Simulation summary

orthorhombic NaLiTe (space group Pnma) was studied in HSE06, where its calculated smallest direct gap equals 3.183 eV.